{"compound": "monoclinic HfS3 (hafnium sulfide)", "space_group": "P21/m, #11", "system": "-3% uniaxial strain along [100]", "method": "DFT-LDA", "electron effective mass [m_0]": 0.59}
{"compound": "rhombohedral Rb4HgP2 (rubidium mercury phosphide)", "space_group": "R-3m, #166", "method": "GGA-PBEsol", "volume [Å³/atom]": 39}
{"compound": "orthorhombic ordered Sn0.5Ge0.5", "space_group": "Amm2, #38", "method": "PET-OMAD-S (machine-learned potential)", "volume [Å³/atom]": 23}
{"compound": "Pb4CdTe5", "space_group": "I4/mmm", "method": "PET-OMAD-S (machine-learned potential)", "elastic stiffness coefficient c44 [GPa]": 9.35, "polycrystalline Poisson's ratio ν (Hill average)": 0.291, "polycrystalline P-wave velocity [km/s]": 2.906, "aggregate shear-wave velocity V_S [km/s]": 1.578, "θ_D^el [K]": 164.8}
{"compound": "tetragonal PbAgTeF", "space_group": "P4/nmm, #129", "method": "SOGGA", "remark": "without LO-TO splitting", "ω_max(Γ) [cm-1]": 226}
{"compound": "hexagonal intermetallic Hf3Co2Li3", "space_group": "P-62m, #189", "method": "SevenNet-0 (machine-learned potential)", "remark": "doubtful: it relaxed to a cell whose proportions differ from the given one's by over 8%", "isotropic shear modulus μ (Hill approximation) [GPa]": 17.65, "Hill-averaged Young's modulus [GPa]": 49.47, "elastic stiffness coefficient c11 [GPa]": 95.84, "elastic stiffness coefficient c12 [GPa]": 63.49, "elastic stiffness coefficient c13 [GPa]": 87.21, "elastic stiffness coefficient c33 [GPa]": 132.9}
{"compound": "tetragonal intermetallic LaAu2Li2", "space_group": "I4/mmm, #139", "method": "GGA-PBEsol", "E_form [eV/atom]": -0.6}
{"compound": "monoclinic CrTa4NbSi6 (chromium tantalum niobium silicide)", "space_group": "P2/m, #10", "method": "GGA-PBEsol", "net magnetization [Bohr magnetons per atom]": 0.1}